With r2SCAN meta-GGA, we obtain for WNbC2 (space group P6_3/mmc, #194) an elastic shear modulus of 158 GPa and an elastic modulus (E) of 413 GPa. Calculations on ZrHf3Sc2C3N3 (space group P3m1, #156) with r2SCAN meta-GGA yield an E_f of -1.6 eV atom⁻¹. Calculations on NiGeTeO6 (space group P4_2nm, #102) with HSE06 hybrid DFT yield a calculated minimum direct band gap of 2.86 eV, a density of 6.42 g/cm³ and a signed distance to the hull of all other phases (positive above) of -5 meV per atom. With r2SCAN+U, we obtain for K18Ni10Sn11O40 (space group P1) a signed distance to the hull of all other phases (positive above) of 24 meV per atom. With HSE06 hybrid DFT, we obtain for Rh2Ba3O9 (space group P6_3/mmc, #194) a calculated bandgap energy of 2.0 eV. Calculations on CaCdMn11Al7Si11O48As (space group P1, #1) with r2SCAN+U yield an elastic shear modulus of 83 GPa and an elastic modulus (E) of 214 GPa. With the study of doping limits (r2SCAN+rVV10, against HSE06's band edges), we obtain for ordered CdTe0.75Se0.25 (space group Pmm2, #25) an E_CBM − E_pin for n-type doping of -0.47 eV and a p-type doping limit above the VBM of -0.21 eV. Calculations on Cu2CdSnSe2S2 (space group C2) with HSE06 hybrid DFT yield a calculated bandgap energy of 0.9 eV. With HSEsol, we obtain for Sr4Li2KSi2Cl3 (space group R-3m, #166) a calculated bandgap energy of 0.7 eV. Calculations on BiMg2KTe (space group Pnma, #62) (start: r²SCAN) with GW (G0W0 from r2SCAN) yield a calculated bandgap energy of 2.1 eV. With r2SCAN meta-GGA, we obtain for PbO2 (lead(IV) oxide) (space group P2_1/c, #14) an E_f of -1.0 eV atom⁻¹. Measurements on PbO2 (P42/mnm) find a formation enthalpy of -270.06 kJ/mol (298 K). With r2SCAN meta-GGA, we obtain for W2AlB2 (space group Cmmm) an elastic shear modulus of 153 GPa and an elastic modulus (E) of 387 GPa. With r2SCAN meta-GGA, we obtain for Al2In2C (space group P-3m1, #164) a volume per atom of 18 Å^3/atom. With r2SCAN+rVV10, we obtain for C12F10 (decafluorobiphenyl) (space group Fdd2, #43) an elastic shear modulus of 6 GPa and an elastic modulus (E) of 16 GPa. With r2SCAN+rVV10, we obtain for Ba2Tl2O3 (space group R-3m, #166) a net spin moment of 0.0 μB/atom. With r2SCAN meta-GGA, we obtain for AuPd2Zr6 (space group I4/mmm, #139) a bulk modulus K of 129 GPa.